Calculated properties

| Compound | Symmetry | System | Functional | Result |
|---|---|---|---|---|
| PtBi2Se | R-3m | (11-20) facet, 7.9 Å thick film | TM | density of states within about 0.2 eV of the Fermi energy 0.576 states/eV per atom |
| RuCoNi | I4mm | - | r²SCAN | density of states within about 0.2 eV of the Fermi energy 1.073 states/eV per atom; average v_F 3.350 10⁵ m/s; spin polarization P close to the Fermi level -13.63 %; maximum site-projected spin moment 1.994 μ_B |